DFT results

PBEsol ΔSCF on r2SCAN+rVV10 geometries run on Ru(0001)-p(2×2)-O (θ = 1/4, hcp sites), surface Ru atom (bonded to H and 9 Ru, and to Si of the adsorbate; 1.1 Å below the adsorbate-free surface's top heavy atom) beside reacted SiH2(NEt2)2 (split into C8H20N2Si (on O and Ru) and 2 × H (on Ru)), coverage 0.57 per nm² (remark: its lab check passed, but had no case like this; other products may be lower) finished: Ru 3d5/2 core-level binding energy relative to EF (calibrated against one experimental peak) = 279.88 eV, ΔBE(Ru 3d5/2) vs. the substrate peak = -0.12 eV